At the r2SCAN level, orthorhombic sodium cobalt sulfide NaCo₂S₂ in No. 62 shows a volume of 16.2 Å³ per atom.
At the GLLB-SC level, orthorhombic sodium silver tin telluride NaAgSnTe₂ in No. 62 shows a calculated excess of the least direct gap over the band gap in GLLB-SC of 0.19 eV.
At the r²SCAN+rVV10 level, rhombohedral Ca₃GeSe₂S₂ in No. 166 shows a formation energy of -1.83 eV per atom.
According to r2SCAN, the (100) face of cubic lanthanum palladium oxide La₃Pd₃O₁₁ in No. 201 has a work function of 4.66 eV.
According to r2SCAN, neutral Vac_{O} in rhombohedral Ba₆V₃SbO₁₆ in No. 160 has a change of the net moment by a vacancy of 0.00 μB.
According to r2SCAN, hexagonal Sm₂NiSiF₂ in No. 194 (remark: 4f moments left out) has a net magnetic moment of 0.00 μB per atom.
At the r2SCAN level, rhombohedral tantalum cobalt silicide Ta₂Co₃Si in No. 166 shows a formation energy of -0.39 eV per atom.
According to r2SCAN, hexagonal nickel copper germanide Ni₅CuGe₃ in No. 193 has a bulk modulus of 187 GPa.
At the r2SCAN level, the (100) face of tetragonal cobalt mononitride in No. 136 shows a work function of 4.78 eV.
At the r2SCAN level, trigonal barium lanthanum thorium phosphide Ba₅LaTh₂₅P₃₂ in No. 156 shows a volume of 26.8 Å³ per atom.
At the r2SCAN level, the (100) face of orthorhombic V-Ni-Pt compound VNiPt₂ in No. 59 (no spin) shows a surface energy of 2.11 J/m².
According to r2SCAN, CrB-type YCo in Cmcm has a shear modulus of 31 GPa and a Young's modulus of 81 GPa.
According to r2SCAN, the (112̄3) face of rhombohedral silver gallium oxide Ag₆Ga₇O₁₄ in No. 148 has a work function of 6.11 eV.
According to r2SCAN, trigonal indium gallium aluminum oxide InGa₆Al₅O₁₈ in No. 143 has a net magnetic moment of 0.00 μB per atom.
At the DD-r²SCANH with spin-orbit coupling level, tetragonal radium mercury telluride RaHgTe₂ in No. 140 shows a calculated band gap of 2.15 eV.
At the r2SCAN level, the (001) surface of NiNbO4 in C2/m shows a surface energy of 0.84 J/m².
According to HSE06, orthorhombic Gd₃ZrO₅N in No. 36 has a formation energy of -3.12 eV per atom.
At the r²SCAN+rVV10 level, rhombohedral Ga₂Ge₂AsTe in No. 166 shows a volume of 25.1 Å³ per atom.
According to r²SCAN+U+rVV10, monoclinic Cu₄Al₅Si₄O₁₈ in No. 6 has a barrier to sliding of 2.31 meV/Å² and a barrier to sliding, at the harder gap if there are two of 2.31 meV/Å².
At the HSE06 level, monoclinic LiGdHg₂Cd₁₂S₁₆ in No. 8 shows a calculated band gap of 2.14 eV.
According to r²SCAN+U, monoclinic copper aluminum oxide CuAl₃O₆ in No. 8 has a shear modulus of 99 GPa and a Young's modulus of 253 GPa.
At the r2SCAN level, tetragonal CsBaCaH₃S in No. 129 shows a net magnetic moment of 0.00 μB per atom.
At the r²SCAN+rVV10 level, the (100) surface of TlPaO3 in Pm-3m shows an ionization potential of 5.64 eV.
At the r²SCAN+rVV10 level, the (001) surface of MoB2O6 in P21 shows a surface energy of 0.16 J/m².